Al1 Cu1 Ga2 Ir4 (No. 38) by r²SCAN => energy of formation -0.49 eV per atom
Ba1 Co2 Rh2 Sn4 Sr1 (No. 74) by PET-OMat-S (machine-learned potential) => energy of formation -0.37 eV per atom
Ca1 S4 Sr1 (No. 125) by mBEEF => energy of formation -1.53 eV per atom
Al3 Co3 Hf2 Ru3 Zr1 (No. 44) by LDA (remark: doubtful: it includes the strain energy of another functional's geometry) => energy of formation -0.68 eV per atom